DFT results

DFT (r2SCAN) run on ScTiFe4 [F-43m], (111) surface, ending in Sc over 3 Fe finished: work function Φ = 2.53 eV
r2SCAN with HSE06 band edges run on YBi(PO4)2 [I-4m2], Mg on Y's site (remark: further charges may be stable) finished: no. of unpaired electrons for defect charge 0 = 1, no. of unpaired electrons for defect charge -1 = 0.00
DFT (r2SCAN) run on monoclinic BaBiO3 [C2/m] finished: formation energy = -2.00 eV atom⁻¹
hybrid DFT (HSE06) run on Sr3W2O9 [C2/c], (001) surface, ending in Sr over 3 O, from the bulk band edges finished: electron affinity χ = 1.99 eV
DFT (r2SCAN) run on Hf2N2S (001) surface [Immm], top layer a half layer of S, then Hf finished: surface energy γ = 1.05 J m-2
hybrid DFT (HSE06) run on alpha-quartz silica, Cu–C complex (Cu_i–C_O) finished: net spin moment at charge +2 = 1 Bohr magnetons, net spin moment at charge 0 = 1 Bohr magnetons, net spin moment at charge -1 = 0 Bohr magnetons
hybrid DFT (HSE06) run on boron nitride (BN), interstitial Cr diffusion, zinc-blende, q = 0 (remark: At the highest saddle the closed shell isn't the lowest electronic state; In earlier runs, with structures that HSE06 relaxed itself, its barrier was 4.14 eV, so r2SCAN's may not suit this or the later methods; this method missed its lab check) finished: migration barrier in all three dimensions = 4.39 eV
DFT (r2SCAN) run on L10 GaMn, dilute limit of Cu doping (remark: it replaces Mn; with a chemical potential of -0.4 eV for the replaced atom) finished: ΔH_sol (elemental solute reference) = 0.09 eV
r2SCAN+rVV10 run on Cu2C3N3H5I2 (-111) surface [P-1], top layer HI, then H, from the bulk band edges finished: electron affinity χ = 2.75 eV
hybrid DFT (HSE06) run on ordered Hf0.5Zr0.5O2 (101) surface [I4_1md], top layer 2 O, then 2 O and Hf3Zr, from the bulk band edges finished: E_vac − E_VBM = 8.28 eV
DFT (r2SCAN) run on MgGa [I41/a], neutral Ga vacancy, Ga-rich finished: defect formation enthalpy ΔHf = 0.95 eV
DFT (r2SCAN) run on cubic diamond (carbon), C–As complex (C_i–As_C) finished: binding energy Eb for (As_C–C_i)^+2 formed from As_C^+1 + C_i^+1 (> 0 is attractive) = 0.39 eV, binding energy Eb for (As_C–C_i)^+1 formed from As_C^+1 + C_i^0 (> 0 is attractive) = 1.38 eV, binding energy Eb for (As_C–C_i)^0 formed from As_C^+1 + C_i^-1 (> 0 is attractive) = 4.12 eV, binding energy Eb for (As_C–C_i)^-1 formed from As_C^0 + C_i^-1 (> 0 is attractive) = 4.73 eV
r2SCAN+rVV10 run on La3Au3Sb4 [I-43d], neutral Sb vacancy, Sb-rich (remark: ends as Au on Sb's site beside a vacancy of Au) finished: defect formation enthalpy ΔHf = 2.08 eV
hybrid DFT (HSE06) run on GaSb [F-43m], Mn migration by the interstitial mechanism, zinc-blende, charge +2, unpaired electrons: 5 finished: energy barrier for three-dimensional migration = 0.51 eV
hybrid DFT (HSE06) run on bixbyite indium oxide, O–Hf complex (O_i–Hf_In) finished: binding energy Eb for (Hf_In–O_i)^+2 formed from Hf_In^+1 + O_i^+1 (> 0 is attractive) = -0.09 eV, binding energy Eb for (Hf_In–O_i)^+1 formed from Hf_In^+1 + O_i^0 (> 0 is attractive) = 0.64 eV, binding energy Eb for (Hf_In–O_i)^-1 formed from Hf_In^+1 + O_i^-2 (> 0 is attractive) = 1.43 eV
r2SCAN+rVV10 run on InCdSbS (0001) surface [R3m], top layer Cd, then S finished: work function Φ = 2.85 eV